Calculated properties

K2ClBr (space group R-3m) (+1% biaxial strain in (0001), no Poisson relaxation) was studied in GW (G0W0 from PBE), where its calculated band gap equals 7.3 eV. Within DFT-PBEsol, MgCd2ZnS4 (space group P3m1) is found to have a bulk modulus of 63 GPa. Within DFT (LDA), Pb3S2Se (space group I4/mmm) ((001)-plane biaxial strain: +1%) is found to have a lowest optical phonon at the zone centre (negative if imaginary) of -60.48 cm⁻¹. NbGaBi (space group Cc) was studied in DFT-PBE, where its formation energy equals 0.0 eV per atom. Within DFT-PBE, Sr2SnTiO6 (space group Fm-3m) (pressure: 10 GPa) (remark: doubtful) is found to have an electron effective mass of 3.11 electron masses. Within DFT (LDA), TiW2CN2 (space group Amm2) is found to have a formation energy of -1.0 eV per atom. Within PBEsol+D3(BJ), Bi5SbTe6 (space group P3m1) (remark: doubtful: it includes the strain energy of another functional's geometry) is found to have a formation energy of -0.2 eV per atom. Within DFT-PBEsol, SiSn (space group Cm) ((001)-plane biaxial strain: +2%) is found to have a longest distance from Sn to its first shell of neighbours of 2.836 Å and a strain normal to the (001) plane of -1.601 %. ZnSiCl6 (space group P3) was studied in DFT-r2SCAN, where its electron effective mass equals 1.43 electron masses. Au3AgSb (space group P2/m) was studied in PET-OMat-S (machine-learned potential) (remark: without LO-TO splitting), where its highest zone-center phonon equals 144 cm⁻¹. Within DFT-PBEsol, dolomite-type BaB2TiO6 (under uniaxial strain of +3% in the [0001] direction, other dimensions fixed) is found to have a static dielectric constant of 19. In experiments on unstrained BaB2TiO6 (R-3), the static permittivity is 11.5 (ceramic, at microwave frequency). Within DFT-PBEsol, ScVMo2 (space group P2/m) ((010)-plane biaxial strain: +3%) is found to have a lattice constant a of 2.848 Å, a lattice constant b of 4.139 Å, a lattice constant c of 5.506 Å, a density of 7.445 g/cm³, a mean distance to the nearest neighbour of 2.606 Å and a shortest distance from V to its first shell of neighbours of 2.569 Å. Within revTPSS, GaAlBP3 (space group C222_1) (+4.5% [010]/[001] shear strain) is found to have a hole mass (harmonic mean over directions) of 0.350 m_e. Within DFT-PBEsol, germania (GeO2) (space group C2/c) (remark: doubtful) is found to have a hole mass (harmonic mean over directions) of 5.359 m_e. W2Mo5 (space group C2/m) was studied in DFT-PBEsol, where its shortest distance from Mo to its first shell of neighbours equals 2.715 Å and its longest distance from Mo to its first shell of neighbours equals 2.724 Å. Mg3AsH3 (space group Pm-3m) was studied in DFT-PBEsol, where its volume equals 17 Å³ per atom. HfMo2ReS8 (space group P3m1) was studied in DFT-PBE (remark: doubtful: the smearing may have much effect on the result), where its largest spin moment on one atom equals 0.002 μB. Within DFT-HSE06, ScInGaN3 (space group P3m1) ((10-10)-plane biaxial strain: -1.6%) is found to have a calculated smallest direct gap of 3.110 eV. Within DFT-PBE, ZnAl2S4 (space group Fd-3m) (-0.8% uniaxial strain along [110]) is found to have a hole mass (harmonic mean over directions) of 0.625 m_e, an energy relative to the unstrained cell of 0.509 meV/atom and a uniaxial stress, positive in tension of -0.989 GPa. SnGeSeTe (space group Pmc2_1) ((100)-plane biaxial strain: +2%) was studied in HSE03, where its calculated band gap equals 0.7 eV. Sb4SeTe5 (space group P1) ((010)-plane biaxial strain: -1%) was studied in PBE+D3(BJ) (remark: doubtful: it relaxed to a cell whose proportions differ from the given one's by over 8%), where its energy relative to the unstrained cell equals 1.109 meV/atom and its mean in-plane stress, positive in tension equals -0.599 GPa. Within vdW-DF-cx, sodium germanate (Na2GeO3) (space group Cmc2_1) ((001)-plane biaxial strain: -3%) is found to have a calculated band gap of 3.3 eV. A 2D sheet of boron nitride (BN) (+1% in-plane biaxial strain) was studied in DFT-HSE06, where its ionization energy equals 6.7 eV. HfMnZn (space group Ama2) was studied in DFT-PBEsol, where its magnetic moment equals 0.0 μB per atom.